Computed values

Calculations on a (001)-cut slab of indium vanadate (about 7 Å thick) with PBEsol yield an ionization energy of 6.4 eV.